Calculations on Ta3W2Ni4 (I4/mmm) with r²SCAN yield a volume of 14 Å³/atom. Calculations on In3 La7 O2 (I4/mmm, no. 139) with r²SCAN yield a volume of 28 Å³/atom.